transition-state theory on ωB97M-V//r2SCAN+rVV10 gives the reaction O-H* + Ru(dmpd)2 → O-Ru(dmpd)* + Hdmpd (Ru(dmpd)2 = bis(2,4-dimethylpentadienyl)ruthenium) at a full inhibitor layer of bis(dimethylamino)dimethylsilane (bound by SiMe2(NMe2)2 + H* → SiC4H12N* + C2H7N; 0.7 per nm²) on methylated amorphous SiO2 (a model of SiOCH), with 2.8 Si-CH3 and 1.4 OH per nm² (1.45 nm² cell, gas at 10 Pa) (remark: not checked against measurements; a higher saddle may lie on the way; from a constrained structure, not a true saddle; one patch of a glass that a learned potential made; the slab may have a lower form; the true top may be higher; with estimated vibrations) a base-10 logarithm of the per-site net rate in s⁻¹ at 150 °C, assuming no competing reactions of -25.7, a base-10 logarithm of the per-site net rate in s⁻¹ at 250 °C, assuming no competing reactions of -20.9 and a base-10 logarithm of the per-site net rate in s⁻¹ at 350 °C, assuming no competing reactions of -17.7. LAK on r2SCAN geometries gives an O atom (bonded to 1 In and 2 Ga at 1.84 to 2.11 Å) in amorphous In-Ga oxide (In:Ga = 1:1) (defect-free, quenched sample 1) (remark: such values missed their lab check; a learned potential made the glass) an oxygen-17 quadrupolar coupling C_Q of 4.81 MHz. r2SCAN gives an O atom (bonded to 4 In; 2.73 Å from the defect) at an O vacancy holding two H (charge 0; as two H on metals; the missing O was bonded to 3 In; nearest metals In at 2.0 Å, In at 2.2 Å, In at 2.5 Å, Zn at 2.6 Å and In at 3.6 Å) in amorphous phase of In-Ga-Zn-O with 3:1:1 cation stoichiometry (remark: not checked against measurements; a learned potential made the glass; with the core hole its sign may differ) an initial-state O 1s core-level shift (CLS) from the mean O binding energy in the defect-free film of 0.00 eV and a defect-induced initial-state shift in the O 1s binding energy of the same atom of -0.09 eV. optB88-vdW//rev-vdW-DF2 gives the reaction Ta(CO)* → Ta* + CO* on Al-terminated Al₃Ta(110) (remark: this method puts whole depositions too far uphill) a ΔE_rxn (species adsorbed separately) of 1.28 eV. PBE0-D3(BJ)/SMD//B3LYP-D4 with no outer waters and a literature proton hydration energy gives the aqueous-phase deprotonation reaction [Pd(NH₂OH)(H₂O)₃]²⁺ → [Pd(NH₂OH)(OH)(H₂O)₂]⁺ + H⁺ (ligand, in any protonation state: hydroxylamine) (remark: the same calculation in ωB97M-V/SMD missed its lab check; the method's mean absolute error on like measurements is 4.1 log units) a −log K_a at 25 °C of -1.0. ωB97M-V//ωB97X-D3(BJ) predicts that gaseous RuMeF3 (name: trifluoro(methyl)ruthenium) (remark: a ground state's spin is unsure; spin-contaminated; lacks the spin-orbit correction) has a ΔE_relax (cation, neutral geometry → rearranged cation geometry) of -0.63 eV. r2SCAN+rVV10 predicts that a free-standing (001) slab of polar orthorhombic (Pca21) ZrO₂ with 6 cation layers (polar axis: c, biaxial strain: +3%, adsorbates: none, face labels: by as-cut polarization) (remark: this method missed its lab check; the film left that phase as it relaxed, and what it became depends on the search) has a relaxation of the metal-layer spacing d_1,2 compared with the bulk crystal (first layer on the positive side of the polarization) of -12.0 %, a relaxation of the metal-layer spacing d_2,3 compared with the bulk crystal (first layer on the positive side of the polarization) of 11.7 %, a relaxation of the metal-layer spacing d_3,4 compared with the bulk crystal (first layer on the positive side of the polarization) of -10.2 %, a relaxation of the metal-layer spacing d_4,5 compared with the bulk crystal (first layer on the positive side of the polarization) of 11.7 % and a relaxation of the metal-layer spacing d_5,6 compared with the bulk crystal (first layer on the positive side of the polarization) of -11.9 %. r2SCAN + T-matrix and Boltzmann transport gives a Fe interstitial defect in β-CSi (q = +2, no scattering by free electrons or holes) (remark: this method missed its lab check on dopants that give free carriers; the defect's scattering is probably a little low; may not be converged in the phonon mesh) a lattice thermal conductivity κ_L (300 K, 1e17 defects/cm³) of 504 W m⁻¹ K⁻¹, a κ_lat(300 K) at a defect concentration of 1×10¹⁸ cm⁻³ of 496 W m⁻¹ K⁻¹, a κ_lat(300 K) at a defect concentration of 1×10¹⁹ cm⁻³ of 437 W m⁻¹ K⁻¹, a lattice thermal conductivity at 300 K for a defect concentration of 1 × 10²⁰ cm⁻³ of 256 W m⁻¹ K⁻¹ and a phonon thermal conductivity at 300 K and a defect density of 1 × 10²¹ cm⁻³ of 103 W m⁻¹ K⁻¹. LAK on r2SCAN geometries predicts that an O atom (bonded to 4 Zn; 3.68 Å from the defect) at interstitial H (charge -1; as H on metal; nearest metals Zn at 1.6 Å, In at 2.1 Å, Zn at 2.6 Å, Zn at 3.2 Å and Zn at 3.2 Å) in amorphous indium zinc oxide with an atomic In:Zn ratio of 1:5 (remark: such values missed their lab check; a learned potential made the glass; usually not the lowest form at this charge) has an oxygen-17 quadrupolar coupling C_Q of -1.64 MHz. CCSD(T)//ωB97X-D3(BJ) predicts that the gas-phase dissociative ionization e⁻ + Si(CF3)Cl2 → SiCl2⁺ + CF3 + 2 e⁻ (remark: not checked against measurements) has a thermodynamic energy threshold E_thr at 0 K of 11.32 eV. harmonic transition-state theory on r2SCAN+rVV10//rev-vdW-DF2 gives the reaction Mo(CH2CHCH2)Cp(CO)2* + H* → MoCp(CO)2* + CH3CHCH2* on Mo(110) precovered with 11.4 H per nm² (slab area 1.75 × 10⁻¹⁴ cm² per cell) (remark: the same calculation in rev-vdW-DF2 missed its lab check on clean surfaces' barriers; an adsorbed state may be short-lived; the path may rise further; only an estimate, as no saddle converged; may be too fast, as any rise to the separated fragments isn't counted) a lg(k_f/s⁻¹) at 200 °C, site-normalised, unit coverages of -12.1, a lg(k_f/s⁻¹) at 300 °C, site-normalised, unit coverages of -7.4 and a lg(k_f/s⁻¹) at 400 °C, site-normalised, unit coverages of -4.1. PBEsol ΔSCF on HSE06 geometries predicts that an O atom (bonded to 4 Al at 1.85 to 1.97 Å; 2.2 Å from the defect's centre; 2.6 Å into the amorphous Al2O3 from the interface at the Ga face (0001) of Al0.25Ga0.75N) at an O vacancy (charge 0; 0.8 Å into the amorphous Al2O3 from the interface at the Ga face (0001) of Al0.25Ga0.75N) in a stack of (0001) Al₀.₂₅Ga₀.₇₅N capped with Al₂O₃ (remark: atoms' shifts narrowly missed their lab check; one small model of the interface; the glass has partly ordered) has an O 1s binding energy shift relative to the average inside the defect-free amorphous Al₂O₃ of 0.89 eV, an initial-state contribution to the O 1s core-level shift relative to the mean line position inside defect-free amorphous Al₂O₃ of 1.12 eV and an O 1s final-state shift, referenced to the mean peak position in the interior of the pristine amorphous Al₂O₃ of -0.23 eV. LAK + a wind-force scattering model gives the In solute–vacancy exchange jump into a neighboring Ru site of Ru (P6₃/mmc) (2.64 Å hop along (0.33, 0.67, 0.5) in fractional coordinates) (remark: the same calculation in r2SCAN missed its lab check; its sign is often wrong in transition metals) an electron-wind coefficient K = Z*_wind ρ for current along the jump (negative for a push along the electron flow) of 71 uOhm cm. LDA gives m-phase HfO₂ (P21/c), Si dopant at 3.12% of cation sites, non-charge-compensated O vacancies at 3.12% of O sites (no applied stress, one SQS realization with cell contents Hf₃₁SiO₆₂) (remark: not checked against measurements) a mean static k value at fixed strain of 18.2, a mean high-frequency relative permittivity of 5.35, a lowest principal low-frequency permittivity at constant strain, electronic plus ionic of 14.5, a middle eigenvalue of the static dielectric tensor at fixed strain of 18.1 and a largest principal low-frequency dielectric constant, clamped (fixed strain) of 22.0. r2SCAN with semicore states predicts that an O atom (bonded to 2 Ga and 1 Zn at 1.80 to 2.18 Å) in amorphous phase of In-Ga-Zn-O with 1:3:2 cation stoichiometry (quenched structure 4, no defects) (remark: such values missed their lab check; a learned potential made the glass) has an oxygen-17 quadrupolar coupling C_Q of 3.50 MHz. ωB97M-V//ωB97X-D3(BJ) predicts that the gas-phase dissociative electron attachment e⁻ + Pt(MeCp) → Pt⁻ + MeCp (remark: not checked against measurements) has a thermodynamic energy threshold E_thr at 0 K of 0.60 eV. transition-state theory on optB88-vdW//r2SCAN+rVV10 gives the reaction N-H* + Ru(tmm)(CO)3 → N-Ru(CO)3(tmm·H)* (Ru(tmm)(CO)3 = tricarbonyl(trimethylenemethane)ruthenium) at a full inhibitor layer of butylamine (bound by BuNH2 → C4H11N*; 1.7 per nm²) on a-Si₃N₄ with an areal density of 4.3 per nm² for NH₂ and 4.3 per nm² for NH (supercell area 1.16 nm², p_gas = 10 Pa) (remark: not checked against measurements; a higher saddle may lie on the way; an unconfirmed saddle; its edge-sharing tetrahedra may be unusually reactive; one patch of a glass that a learned potential made; other bonds change too; the product can fall back, so it assumes a further step that takes 1 s; the slab has a lower form; with estimated vibrations) a base-10 logarithm of the per-site net rate in s⁻¹ at 150 °C, assuming no competing reactions of -5.1, a base-10 logarithm of the per-site net rate in s⁻¹ at 250 °C, assuming no competing reactions of -4.6 and a base-10 logarithm of the per-site net rate in s⁻¹ at 350 °C, assuming no competing reactions of -5.7. RPBE//r2SCAN+rVV10 gives the reaction HCl(g) → HCl(surface, split or whole) on β-Ga₂O₃(010) prehydroxylated to 5.8 terminal and 5.8 bridging OH per nm² and then covered with 2.9 adsorbed HCl per nm² (periodic surface cell, 1.37 nm² in area) (remark: not checked against measurements) an avg. reaction energy, zero to current coverage of -0.65 eV and a mean reaction energy between 1.5 nm⁻² and this coverage of -0.56 eV. r2SCAN predicts that an O atom (neighbours In at 2.12 Å (which has 5 O), In at 2.17 Å (6 O), In at 2.17 Å (5 O)) in amorphous indium gallium oxide with an atomic In:Ga ratio of 3:1 (quenched structure 3, no defects) (remark: not checked against measurements; a learned potential made the glass) has an initial-state O 1s core-level shift (CLS) from the mean O binding energy in the defect-free film of 0.16 eV. PBEsol ΔSCF on r2SCAN geometries gives a vacancy of Hf next to interstitial H in monoclinic HfO2 (P21/c) (charge -3, atom: O with 1 H at 0.99 Å and 2 Hf at 2.07 to 2.15 Å, 1.0 Å from the defect) (remark: such values missed their lab check) a ΔE_B(O 1s) relative to the same site in the perfect lattice of 0.41 eV and a ΔE_B(O 1s) relative to the perfect-crystal O site average of 0.18 eV. rev-vdW-DF2 gives the reaction Ti(N(CH3)2)(NH)* → Ti(HN(CH3)2)N* on N/Ti-terminated TiN(100) (remark: this method puts whole depositions too far uphill) a ΔE_rxn (species adsorbed separately) of 1.18 eV. LC-ωPBE-D3(BJ)/SMD//B3LYP-D4 gives the cleavage of the Si-N bond in Si(OH)₃-N(SiH₃)₂ (a Si3N4 model cluster) by aqueous F⁻ (3 extra explicit H2O, [etchant] = 1 M, associative pathway) (remark: this method missed its lab check; the change with temperature is unreliable; ωB97M-V's Si-N barriers are far below those from measured etch rates) a log10(k_Eyring/s⁻¹) per bond at 80 °C with 1 mol/L etchant of -1.5. B2GP-PLYP-D3(BJ)//ωB97X-D3(BJ) gives the gas-phase dissociative ionization e⁻ + GaMe(OH)2 → Ga(OH)2⁺ + CH3 + 2 e⁻ (remark: not checked against measurements) a thermodynamic energy threshold E_thr at 0 K of 10.94 eV. RPBE//r2SCAN+rVV10 predicts that the reaction Si-H* + SiH2Cl2 → Si-SiH2Cl* + HCl (ligand exchange on a hydrogen-ended surface) on hydrogen-terminated (100) surface of Si₀.₅Ge₀.₅ (2×1 reconstruction, one H per dimer atom) (slab model with a 1.22 nm² lateral cell) (remark: not checked against measurements; one random arrangement of the alloy) has an activation energy from the adsorbed state of 2.02 eV, a ΔE‡ measured from the infinitely separated reactants of 2.29 eV, an activation energy of the reverse reaction starting from the adsorbed products of 1.17 eV and a maximum uphill energy along the full pathway through desorption, from any state to any later one of 2.29 eV.